Computed values

| Crystal | Symmetry | System | Functional | Remark | Result |
|---|---|---|---|---|---|
| hydroxylated α-Al2O3(0001), with 15.3 bridging OH per nm² | - | reaction O-H* + Al(iPr)3 → O-Al(iPr)2* + C3H8 (first ligand exchange), 1.37 nm² cell | r2SCAN+rVV10 | - | post-step minus pre-step surface dipole moment per cell (outward positive, any released gas excluded) -0.54 e Å |
| β-Ga2O3 | - | Ca_Ga-Fe_Ga associate, charge -1, spin 5/2, on the Ga site with 6 O at a mean 2.00 Å and the Ga site with 6 O at a mean 2.00 Å, about C1 symmetry, nucleus: Fe with 6 O at 1.88 to 2.13 Å, part of the defect and with the most spin | HSE06 hybrid DFT | transition-metal guests' couplings missed their lab check; the orbital term is left out, and may be large | ⁵⁷Fe Fermi contact coupling -20.8 MHz; axial component T of the ⁵⁷Fe hyperfine tensor (A∥ = a_iso + 2T) 0.08 MHz |
| bulk ZnF2 | P42/mnm | etch reaction ZnF2(s) + DME(g) → ZnF2(DME)(g) (DME = 1,2-dimethoxyethane) | r2SCAN+rVV10 | - | overall reaction energy, normalised to the number of atoms removed 1.63 eV |
| h-BN | #194 | C_B-Mg_B associate, at the measured lattice, charge 0, atom: C with 3 N at 1.30 to 1.41 Å, part of the defect | r2SCAN ΔSCF | such values missed their lab check | C 1s XPS chemical shift vs. C on the N site (q = -1) 8.60 eV; initial-state component of the C 1s XPS chemical shift, referenced to carbon substituting for nitrogen in the -1 charge state 8.45 eV; core-hole screening contribution to the C 1s binding-energy shift with respect to substitutional C_N with charge -1 0.15 eV |
| Ta3B4 | Immm | - | r2SCAN meta-GGA | not checked against measurements | λ 0.367; a-axis transport EPC constant 0.360; transport e-ph coupling strength in the b direction, λ_tr,b 0.383; λ_tr,c 0.380; ω_log 30.0 meV |
| bare monoclinic ZrO2(-111) | - | surface Zr atom (bonded to 5 O, and to F of the adsorbate; 1.0 Å below the adsorbate-free surface's top heavy atom) beside the adsorbed product of the step WF5* → WF4* + F* (earlier: WF6 dissociates at its bond to F), coverage 0.75 per nm² | PBEsol ΔSCF on r2SCAN+rVV10 geometries | its lab check passed, but had no case like this; the product may have lower forms; less sure for a transition metal in a compound | Zr 3d5/2 relative binding energy (substrate line set to zero) 0.44 eV |
| AlI3 adsorbed on Al/Co-terminated CoAl(110) precovered with 6.6 Cl per nm² | - | 0.91 nm² cell | rev-vdW-DF2 | this method missed its lab check on clean surfaces; the layer rearranges into a higher form than its reference, and a lower one may exist; an adsorbate has partly split; it may split as it lands; a ligand has nearly left the adsorbed molecule | ΔΔE_ads vs. clean surface (positive = weaker binding) 1.97 eV |
| heteroepitaxial Si0.5Ge0.5 on Si(001) constrained to the substrate's in-plane lattice constant | - | Ge atom (bonded to 2 Si at 2.42 Å and 1 Ge at 2.52 Å; 2.1 Å from the defect's centre; 0.8 Å into the Si0.5Ge0.5 from the interface) at a Ge vacancy (charge -1; spin moment 1 μB; 2.1 Å into the Si0.5Ge0.5 from the interface) in a stack | PBEsol ΔSCF on HSE06 geometries | atoms' shifts narrowly missed their lab check; one small model of the interface; the mean of any spin-split line | ΔBE(Ge 2p) vs. the interior average of defect-free Si0.5Ge0.5 -0.74 eV |